Simulation summary

crystal  symmetry  case  functional  remark  result
Ni2Sb2Se5  P2/m  -  r²SCAN+rVV10  -  mass per unit volume 6.33 g/cm3; ΔE vs. competing phases 129 meV atom⁻¹; cohesive energy of the solid 3.42 eV per atom; density of states at the Fermi level 0.16 per eV per atom
CuInN4SiSn2  P2_1/c  -  r²SCAN+rVV10  -  E_form -0.25 eV per atom
Cu4MgO3  P2_1/m  -  r2SCAN meta-GGA  -  maximum on-site magnetic moment 0.57 μ_B; magnetic polarization J 0.00 T; abs(P(EF)) 0.00 %; min(E_non-FM) − EFM -110 meV per magnetic atom
RuSbO4  I41md  -  r2SCAN meta-GGA  -  modulus of rigidity 102 GPa; modulus of elasticity 266 GPa
Ag3Cl6Ru  P-1  -  r²SCAN+rVV10  -  V/N 21.7 A^3/atom
Mn5Si3C  P63/mcm  -  r2SCAN meta-GGA  -  incompressibility 159 GPa
GaNiS4Sb  P4_122  -  r²SCAN+rVV10  -  V/N 20.1 A^3/atom
magnesium tin nitride  R-3m  -  the relaxation of a second structure type (r²SCAN)  -  ΔEg (DFT) on going to the chalcopyrite phase -0.98 eV; ΔV/V0 (original phase → chalcopyrite) 24.5 %
(331)-oriented full-Heusler AlCo2Mn surface  -  -  r2SCAN meta-GGA  -  γ_surf 2.56 J/m2
GaMoO4Zn  R3m  -  r²SCAN+U  -  V/N 11.4 A^3/atom
SbSc2Se  Pmmn  -  r2SCAN meta-GGA  -  V/N 23.4 A^3/atom
CaO5Ru  P1  -  r2SCAN meta-GGA  the magnetic order is undecided  net magnetic moment μ 0.05 μ_B/atom
(21-30)-oriented AlMn3Ti2 surface  P6_3/mmc  no spin  GGA-PBEsol  -  work function Φ 4.02 eV
B10Ba5GeO30Ti4  R-3c  -  r²SCAN+rVV10  -  net magnetic moment μ 0.00 μ_B/atom
TaFe4P2  P42/mnm  -  r2SCAN meta-GGA  -  mass per unit volume 9.21 g/cm3; ΔE vs. competing phases 102 meV atom⁻¹; cohesive energy of the solid 5.13 eV per atom; density of states at the Fermi level 0.49 per eV per atom
(31-1)-oriented H3NaSSe surface  C2/m  -  r²SCAN+rVV10  -  γ_surf 0.16 J/m2
Fe4Rh2O9  P-3c1  -  r2SCAN meta-GGA  -  maximum on-site magnetic moment 3.73 μ_B; magnetic polarization J 0.00 T; min(E_non-FM) − EFM -214 meV per magnetic atom
Ca2Li3O6Sb  C2/m  -  HSE06 hybrid DFT  -  calculated direct gap Eg^dir 5.07 eV; calculated E_gap with SO coupling 5.03 eV
Cu2HfO5  P2_1/m  -  r2SCAN meta-GGA  -  mass per unit volume 7.29 g/cm3; ΔE vs. competing phases 71 meV atom⁻¹; cohesive energy of the solid 5.29 eV per atom
PdS2Ti  P-1  -  r²SCAN+rVV10  -  E_form -1.12 eV per atom
Mn7Nb3V2  P4/mmm  -  r2SCAN meta-GGA  -  maximum on-site magnetic moment 3.62 μ_B; magnetic polarization J 0.00 T; abs(P(EF)) 0.00 %
vanadium ditelluride  C2/m  double counting: fixed, bands: r2scan, kelvin: 600  r²SCAN+DMFT at 600 K with a fixed double counting, paramagnetic  -  DMFT-calculated electronic gap of the paramagnet 0.0 eV; maximum persistent local magnetic moment along one axis in the paramagnetic state (DMFT) 1.01 μ_B; largest equal-time local moment ⟨m_z²⟩^(1/2) from dynamical mean-field theory (DMFT) 2.06 μ_B
GeTa5  P-3c1  -  r2SCAN meta-GGA  -  V/N 17.4 A^3/atom
Al6CuLa2Ni  I4_1md  -  r2SCAN meta-GGA  -  E_form -0.54 eV per atom